First-principles data

Task: estimate the rev-vdW-DF2 result for cyclo[C(C(CH)(CH3))CHCHC(CH3)CHCH] adsorbed on Ru(0001).
Answer: q_Bader(ads) -0.73 e, ΔWF on adsorption, 1.59 nm² per adsorbate -0.90 eV and highest harmonic vibrational frequency of the adsorbate 3079 1/cm